{"compound": "K3GaSb2", "space_group": "Ibam", "method": "r²SCAN+rVV10", "m_e* along a [mₑ]": 0.54, "m_e* along c [mₑ]": 0.72, "electron mass parallel to the b-axis [mₑ]": 0.73}
{"compound": "La₂SF₄", "space_group": "R3̄m", "method": "DFT (r2SCAN)", "m_e* (∥ ab) [mₑ]": 3.7, "m_e* along c [mₑ]": 5.7}